Computed values

Compound	Symmetry	Case	Theory	d(Ni–B) in the lowest-energy structure found [Å]
Cu	Fm-3m	Ni-B pair (Ni on Cu's site and interstitial B), 108-site supercell	r²SCAN	1.84